bare monoclinic WO3(001), ordered monolayer of the phosphonic acid C6H2F5O3P (R-PO(OH)2 → RPO3H* + H*, R = pentafluorophenyl, H* on a surface anion), 1.84 molecules per nm², 1 per cell by rev-vdW-DF2 (remark: this kind of calculation missed its lab check; such tilts were far too large; protons moved, so the layer isn't quite the equation's product) -> chain tilt with respect to the substrate normal 57 °
the reaction Ru(Me-amd)2(CO)2* → Ru(CH3NC(CH3)NCH2)(Me-amd)(CO)2* + H* on Ru(10-15) precovered with 10.6 B per nm², 1.69 nm² cell, Me-amd: N,N'-dimethylacetamidinate by r2SCAN+rVV10//rev-vdW-DF2 (remark: the same calculation in rev-vdW-DF2 missed its lab check on clean surfaces' barriers; the barrier may be far too high, as the path may not begin at the reactant's lowest pose; the surface itself rearranges; the search may have missed a lower arrangement of the layer; it binds differently on the clean surface) -> change in apparent activation energy relative to the clean surface, both measured from the gas phase 2.61 eV